crystal  functional  new Hf–H bond length in the first product [Å]  Mayer bond order (MBO) of the newly formed Hf–H bond in the first product  Hirshfeld charge of Hf in the first product [e]  length of the new aluminum–oxygen bond in the second reaction product [Å]  MBO of the newly formed Al–O bond in product 2  Hirshfeld charge of the aluminum atom in the second product [e]
vapor-phase ligand metathesis of HfH₃(CH₃O) with AlH₃ giving HfH₄ and AlH₂(CH₃O)  ωB97X-D3(BJ)  1.85  0.96  0.76  1.69  1.17  0.56